When orthorhombic CoFe [Cmmm, orthorhombic] is calculated with r2SCAN, the bulk resistivity times mean free path along the axis where the product is largest is 8.90 ×10⁻¹⁶ Ω m² and the spin polarization of the current is 68 %.
We ran r2SCAN on orthorhombic ThGdB8 [Cmmm, orthorhombic] and found that its bulk resistivity times mean free path along the axis where the product is largest is 37.6 ×10⁻¹⁶ Ω m².
When hexagonal Rh4LaB [P6/mmm, hexagonal] is calculated with r2SCAN, the bulk resistivity times mean free path along the axis where the product is largest is 14.5 ×10⁻¹⁶ Ω m².
We ran r2SCAN on monoclinic Ga2PdLa2 [C2/m, monoclinic] and found that its bulk resistivity times mean free path along the axis where the product is largest is 49.9 ×10⁻¹⁶ Ω m².